Calculated properties

compound; symmetry; case; method; remark; result
YNiCuSi2; I-4m2; neutral Si vacancy, 25-atom cell; r²SCAN+rVV10; -; density of states within about 0.4 eV of the Fermi energy 0.457 states/eV per atom
trigonal Pt2Se3Te; P3m1; neutral point defect Pt_Te (site 2 of 2), vs. pure elements, 36 atoms/cell; BEEF-vdW; doubtful: it includes the strain energy of another functional's geometry; defect formation enthalpy ΔHf 0.48 eV